DFT results

B2GP-PLYP-D3(BJ)//ωB97X-D3(BJ) run on gas-phase dissociative electron attachment e⁻ + BH3(NHMe2) → BH2(NHMe2) + H⁻ (remark: not checked against measurements) finished: minimum energy thermochemically required for the reaction at 0 K = 3.74 eV